DFT results

We ran r2SCAN+rVV10 on the reaction SiCl4(g) → SiCl3* + Cl* (dissociative adsorption) at two neighbouring top atoms (bare Si and bare Si) on hydrogen-passivated silicon (111) surface outside the reaction site (A = 1.15 nm² per surface cell) and found that its length of the new Si-Si bond in the product is 2.36 Å and its length of the new Cl-Si bond in the product is 2.08 Å.